Computed values

Compound, Symmetry, Case, Method, Remark, Result
TiMo3S6Te2, P1, -, rVV10, doubtful: it relaxed to a cell whose proportions differ from the given one's by over 8%, density of states N(E) averaged over approximately E_F ± 0.4 eV 0.407 states/eV per atom
Fe₃Ga₂ (10-11), R-3m, film thickness 6.7 Å, hybrid DFT (HSE06), -, net spin moment 1.69 μB per atom
TiMo2Ga2, P4/mbm, "(100) surface, 16.7 Å film", MVS, doubtful, work function Φ 4.27 eV
Zr4GaC2, Cmcm, -, rev-vdW-DF2, -, density of states N(E) averaged over approximately E_F ± 0.4 eV 0.518 states/eV per atom
Au₂CoInPd, P3m1, "neutral Co antisite on the Au site (8-fold site), relative to the pure elements, supercell of 30 atoms", hybrid DFT (HSE06), doubtful: it includes the strain energy of another functional's geometry, E_form 0.31 eV
pilsenite (Bi4Te3), R-3m, "Lu substituting for Bi (3-fold site), 1 in 16", SCAN+rVV10, doubtful: it includes the strain energy of another functional's geometry, substitution energy -0.87 eV
HfZrS2Te2, -, "neutral Zr vacancy in a sheet, 36-atom cell", DFT (r2SCAN), "doubtful: the moment doesn't fit the electron count, so bands are partly filled on this k-mesh", total spin moment m_s of the cell 2.496 Bohr magnetons; largest single-site spin moment (m_max) 0.549 Bohr magnetons
Hf₄N₂Si, Cmcm, "neutral Si vacancy, cell size N_atoms = 42", hybrid DFT (HSE06), -, density of states N(E) averaged over approximately E_F ± 0.4 eV 0.298 states/eV per atom